Calculated properties

ScZn₂ (Imma, #74) was studied in r²SCAN, where its elastic stiffness constant C11 equals 182 GPa, its elastic stiffness constant C12 equals 52.0 GPa, its elastic stiffness constant C13 equals 44.1 GPa, its elastic stiffness constant C22 equals 119 GPa, its elastic stiffness constant C23 equals 64.9 GPa and its elastic stiffness constant C33 equals 166 GPa.
Nd(NO₃)(SO₄)·3H₂O (P2₁/m, #11) was studied in r2SCAN+rVV10, where its elastic stiffness constant C46 equals -3.6 GPa.
Ti6PtTe2 (P-62m) was studied in r²SCAN, where its elastic stiffness constant C11 equals 218 GPa, its elastic stiffness constant C12 equals 110 GPa, its elastic stiffness constant C13 equals 87.5 GPa, its elastic stiffness constant C33 equals 195 GPa and its elastic stiffness constant C44 equals 63.0 GPa.
C₁₄H₈Cl₂ (P1̄, #2) was studied in r2SCAN+rVV10, where its elastic stiffness constant C45 equals 0.5 GPa, its elastic stiffness constant C46 equals -1.2 GPa and its elastic stiffness constant C56 equals 0.7 GPa.
Within r2SCAN+rVV10, GaAlCl₄ (Pnna, #52) is found to have an elastic stiffness constant C44 of 3.6 GPa, an elastic stiffness constant C55 of 5.8 GPa and an elastic stiffness constant C66 of 10.5 GPa.
Within r²SCAN, Ir₂NbAl (P4/mmm, #123) is found to have an elastic stiffness constant C11 of 478 GPa, an elastic stiffness constant C12 of 134 GPa, an elastic stiffness constant C13 of 187 GPa, an elastic stiffness constant C33 of 422 GPa, an elastic stiffness constant C44 of 160 GPa and an elastic stiffness constant C66 of 112 GPa.
Within r²SCAN, Ta₂AgZn (Cmm2, #35) is found to have an elastic stiffness constant C11 of 202 GPa, an elastic stiffness constant C12 of 152 GPa, an elastic stiffness constant C13 of 136 GPa, an elastic stiffness constant C22 of 220 GPa, an elastic stiffness constant C23 of 87.4 GPa and an elastic stiffness constant C33 of 196 GPa.
Within r²SCAN, LiYCr₂O₈ (I4̄m2, #119) is found to have an elastic stiffness constant C11 of 147 GPa, an elastic stiffness constant C12 of 33.9 GPa, an elastic stiffness constant C13 of 54.9 GPa, an elastic stiffness constant C33 of 208 GPa, an elastic stiffness constant C44 of 28.9 GPa and an elastic stiffness constant C66 of 12.4 GPa.
Within r²SCAN, Ba₂TiO₃(TeO₃) (R3, #146) is found to have an elastic stiffness constant C11 of 137 GPa, an elastic stiffness constant C12 of 58.1 GPa, an elastic stiffness constant C13 of 37.8 GPa, an elastic stiffness constant C33 of 86.2 GPa, an elastic stiffness constant C44 of 17.9 GPa and an elastic stiffness constant C14 of 18.3 GPa.
Mn₂CrSe₆ (C2/m, #12) was studied in r2SCAN+rVV10, where its elastic stiffness constant C11 equals 45.1 GPa, its elastic stiffness constant C12 equals 26.8 GPa, its elastic stiffness constant C13 equals 39.8 GPa, its elastic stiffness constant C22 equals 94.5 GPa, its elastic stiffness constant C23 equals 25.5 GPa and its elastic stiffness constant C33 equals 53.9 GPa.
MnCo₂ (Cmcm, #63) was studied in r²SCAN, where its elastic stiffness constant C44 equals 69.3 GPa, its elastic stiffness constant C55 equals 146 GPa and its elastic stiffness constant C66 equals 146 GPa.
NiAu₃As₈ (R3̄, #148) was studied in r²SCAN, where its elastic stiffness constant C15 equals 1.1 GPa.